Crystal, Space group, Case, Theory, "Defect's acceptor level, above the valence-band top [eV]", "Defect's deepest level, from the nearer band edge [eV]"
ilmenite-type CuVO3, R-3, Zr on V's site, "r2SCAN, against HSE06's band edges", 0.13, 0.13
rhombohedral In7Te10, #155, lithium replacing indium (LiIn), "r2SCAN+rVV10, against HSE06's band edges", 0.93, 0.79